Computed values

crystal, method, remark, result
one adsorbed B atom on an Ni(100) substrate, r2SCAN+rVV10, this method missed its lab check on barriers, Ea for hopping along the fast-diffusion direction 1.037 eV
isolated platinum adatom on the (110) surface of copper subjected to 1.5% tensile biaxial strain, RPBE, not checked against measurements, "Ea for hopping along the fast-diffusion direction 0.446 eV; Ed (hopping, second easiest direction) 1.683 eV; Ea (exchange mechanism, adatom with surface atom) 0.328 eV"
"one Y atom adsorbed on bare NiSi(010) (Pnma, b < a and b < c)", RPBE, "the same calculation in r2SCAN+rVV10 missed its lab check on barriers; the adatom is metastable, as it's lower once it enters or rearranges the surface; it may sink or react before it hops; the thin slab distorts; the surface is metastable, as it has a lower form", Ea for hopping along the fast-diffusion direction 1.233 eV
isolated Mg atom on 2×1-reconstructed Si(100) with each dimer atom capped by one Cl, r2SCAN+rVV10, "this method missed its lab check on barriers; the adatom is metastable, as it's lower once it enters or rearranges the surface; it may sink or react before it hops; may depend on the cell and k-mesh", Ea for hopping along the fast-diffusion direction 0.912 eV
a single In adatom on Rh(111), RPBE, the same calculation in r2SCAN+rVV10 missed its lab check on barriers, Ea for hopping along the fast-diffusion direction 0.052 eV
Ga monomer on the bare TiN(111) surface with Ti termination, r2SCAN+rVV10, this method missed its lab check on barriers; the program warned about an electronic state; the slab's magnetism may be an artefact, Ea for hopping along the fast-diffusion direction 0.188 eV
individual gold adatom on the surface of monolayer 1T-SnS2, r2SCAN+rVV10, this method missed its lab check on barriers; may depend on the cell and k-mesh, Ea for hopping along the fast-diffusion direction 0.633 eV
a single Co adatom on Ir(111) with a quarter monolayer of Cl, GGA-PBEsol, not checked against measurements; a lower route may have been missed; it has partly or wholly broken a bond of the surface; the added element's arrangement is assumed, Ea for hopping along the fast-diffusion direction 0.555 eV
a single Ta adatom on monolayer 1T-HfS2, GGA-PBEsol, the same calculation in r2SCAN+rVV10 missed its lab check on barriers, Ea for hopping along the fast-diffusion direction 1.022 eV
a single Au adatom on Ag(111) under 1.5% of biaxial tension, GGA-PBEsol, not checked against measurements, Ea for hopping along the fast-diffusion direction 0.095 eV
single Zn atom adsorbed on monolayer MoTe2, GGA-PBEsol, the same calculation in r2SCAN+rVV10 missed its lab check on barriers, Ea for hopping along the fast-diffusion direction 0.069 eV
"lone P ad-atom directly on NiAl(110), with no layer in between", r2SCAN+rVV10, this method missed its lab check on barriers, Ea for hopping along the fast-diffusion direction 0.733 eV
lone Au adatom on 1.5% biaxially compressed Mo(110), RPBE, not checked against measurements, Ea for hopping along the fast-diffusion direction 0.168 eV
single Cu adatom on the Al_0.75Ga_0.25 top layer of Al(111), RPBE, "not checked against measurements; the adatom is metastable, as it's lower once it enters or rearranges the surface; the added element's arrangement is assumed", "Ea for hopping along the fast-diffusion direction 0.146 eV; Ea (exchange mechanism, adatom with surface atom) 0.176 eV"
one adsorbed Mg atom on an Au(111) substrate, r2SCAN+rVV10, this method missed its lab check on barriers, "Ea for hopping along the fast-diffusion direction 0.053 eV; Ea (exchange mechanism, adatom with surface atom) 0.633 eV"
isolated platinum adatom on the (110) surface of tantalum subjected to 3% tensile biaxial strain, GGA-PBEsol, not checked against measurements, Ea for hopping along the fast-diffusion direction 0.712 eV
"single Mg adatom on bare CoSi2(111), ending in a Si-Co-Si trilayer", r2SCAN+rVV10, this method missed its lab check on barriers, Ea for hopping along the fast-diffusion direction 0.798 eV
a single O adatom on bare GaAs(110), HSE06//r2SCAN+rVV10, the same calculation in r2SCAN+rVV10 missed its lab check on barriers; the saddle lies beneath the surface, "Ea for hopping along the fast-diffusion direction 2.288 eV; Ed (hopping, second easiest direction) 2.345 eV"
a single Pt adatom on Hf(0001), GGA-PBEsol, the same calculation in r2SCAN+rVV10 missed its lab check on barriers, Ea for hopping along the fast-diffusion direction 0.365 eV
a single Pt adatom on graphene under 1.5% of biaxial tension, rev-vdW-DF2, the same calculation in r2SCAN+rVV10 missed its lab check on barriers, Ea for hopping along the fast-diffusion direction 0.154 eV
lone Ta adatom on 3% biaxially compressed Pt(111), RPBE, not checked against measurements, Ea for hopping along the fast-diffusion direction 0.081 eV
a single H adatom on Mg(0001), r2SCAN+rVV10, this method missed its lab check on barriers, Ea for hopping along the fast-diffusion direction 0.211 eV
"lone Zr ad-atom directly on TiC(100), with no layer in between", RPBE, the same calculation in r2SCAN+rVV10 missed its lab check on barriers, Ea for hopping along the fast-diffusion direction 0.571 eV
single Bi atom adsorbed on Ru(0001) with a monolayer of H in the fcc hollow sites, rev-vdW-DF2, the same calculation in r2SCAN+rVV10 missed its lab check on barriers, Ea for hopping along the fast-diffusion direction 0.928 eV
"lone F ad-atom directly on InAs(110), with no layer in between", GGA-PBEsol, the same calculation in r2SCAN+rVV10 missed its lab check on barriers; the search for paths was incomplete, "Ea for hopping along the fast-diffusion direction 0.222 eV; Ed (hopping, second easiest direction) 0.615 eV"
single Ga atom adsorbed on monolayer WS2, r2SCAN+rVV10, this method missed its lab check on barriers, Ea for hopping along the fast-diffusion direction 0.117 eV
"Ge/β-Mo2N(001) (single adatom, clean surface)", RPBE, the same calculation in r2SCAN+rVV10 missed its lab check on barriers, Ea for hopping along the fast-diffusion direction 1.171 eV
single Ag adatom on monolayer h-BN under 1.5% of biaxial tension, GGA-PBEsol, the same calculation in r2SCAN+rVV10 missed its lab check on barriers, Ea for hopping along the fast-diffusion direction 0.015 eV
"lone B ad-atom directly on MgO(100), with no layer in between", GGA-PBEsol, the same calculation in r2SCAN+rVV10 missed its lab check on barriers, Ea for hopping along the fast-diffusion direction 1.219 eV
a single H adatom on bare RuAl(110), rev-vdW-DF2, the same calculation in r2SCAN+rVV10 missed its lab check on barriers, "Ea for hopping along the fast-diffusion direction 0.334 eV; Ed (hopping, second easiest direction) 0.690 eV"
one adsorbed Cl atom on an Pd(111) substrate, RPBE, the same calculation in r2SCAN+rVV10 missed its lab check on barriers; the slab's magnetism may be an artefact, Ea for hopping along the fast-diffusion direction 0.133 eV
isolated aluminum adatom on the (110) surface of tungsten subjected to 1.5% tensile biaxial strain, RPBE, not checked against measurements, Ea for hopping along the fast-diffusion direction 0.537 eV